Simulation summary

With r2SCAN, we obtain for Ni2 P1 Rh1 (space group Cmcm) a net moment of 0.0 μB per atom. Calculations on As2 O7 Ti1 (space group C2/c) with r2SCAN yield a net moment of 0.0 μB per atom.